DFT results

optB88-vdW//rev-vdW-DF2 run on reaction Al(CH3)3* → Al(CH3)2* + CH3* on Al/Ni-terminated NiAl(110) precovered with 5.3 CH3 per nm², lateral cell area: 0.94 nm² (remark: the same calculation in rev-vdW-DF2 missed its lab check on clean surfaces' barriers; the saddle has no imaginary mode on a rigid slab) finished: activation barrier from the adsorbed reactant = 0.18 eV, energy of the transition state relative to the gas-phase reactant = -0.83 eV, energy of the transition state less that on the clean surface, both relative to the gas = -0.11 eV
rev-vdW-DF2 run on the reaction TiF* → Ti* + F* on N/Ti-terminated TiN(100) (remark: this method missed its lab check) finished: activation barrier from the adsorbed reactant = 1.32 eV
optB88-vdW//rev-vdW-DF2 run on dissociation of adsorbed NHN into adsorbed N₂ and H on Ru(101̄1) (remark: the same calculation in rev-vdW-DF2 missed its lab check) finished: activation barrier from the adsorbed reactant = 0.88 eV
r2SCAN+rVV10//rev-vdW-DF2 run on Ta(NH₂)F₅* → TaF₅* + NH₂* on the N-terminated ε-TaN(101̄1) surface (remark: the same calculation in rev-vdW-DF2 missed its lab check; a bond is so stretched that an adsorbate may be little more than its pieces; the barrier may be far too high, as the path may not begin at the reactant's lowest pose) finished: activation barrier from the adsorbed reactant = 1.23 eV
RPBE//rev-vdW-DF2 run on CH₃C(O)CCCH₂* → CH₃CCCCH₂* + O* on Ru/Si-terminated RuSi(110) with the CsCl structure finished: activation barrier from the adsorbed reactant = 1.21 eV
r2SCAN+rVV10//rev-vdW-DF2 run on the reaction MoH2Cp2* → MoH2(Cp)* + (Cp)* on Si-terminated hexagonal MoSi2(10-11) (remark: the same calculation in rev-vdW-DF2 missed its lab check; DFT didn't follow the whole path) finished: activation barrier from the adsorbed reactant = 1.24 eV, energy of the transition state relative to the gas-phase reactant = -0.09 eV
rev-vdW-DF2 run on the reaction CH3NCH2* → CH3NCH* + H* on Si-terminated HfSi(210) (axes b < c < a) (remark: this method missed its lab check) finished: activation barrier from the adsorbed reactant = 0.56 eV, energy of the transition state relative to the gas-phase reactant = -1.13 eV
rev-vdW-DF2 run on reaction Rh(CH3CH(CH2)CH3)(CO)2* → Rh(CH3C(CH2)CH3)(CO)2* + H* on Al/Rh-terminated RhAl(110) (remark: this method missed its lab check; the barrier may be too low, as DFT didn't follow the whole path) finished: activation barrier from the adsorbed reactant = 0.28 eV
rev-vdW-DF2 run on dissociation of adsorbed BOH into adsorbed OH and B on W(110) (remark: this method missed its lab check) finished: activation barrier from the adsorbed reactant = 1.23 eV
optB88-vdW//rev-vdW-DF2 run on the reaction RuH(PF3)3* → Ru(PF3)3* + H* on Al-terminated RuAl(100) (remark: the same calculation in rev-vdW-DF2 missed its lab check) finished: activation barrier from the adsorbed reactant = 0.67 eV
optB88-vdW//rev-vdW-DF2 run on elementary step Al(N(CH₃)₂)F* → N(CH₃)₂* + AlF* over IrAl(110) (Al/Ir-terminated) (remark: the same calculation in rev-vdW-DF2 missed its lab check) finished: activation barrier from the adsorbed reactant = 0.86 eV
optB88-vdW//rev-vdW-DF2 run on elementary step CH₂CCHCCH₂* + * → CH₂CCHCCH* + H* on θ-CuAl₂(001) with Al termination (remark: the same calculation in rev-vdW-DF2 missed its lab check) finished: activation barrier from the adsorbed reactant = 1.11 eV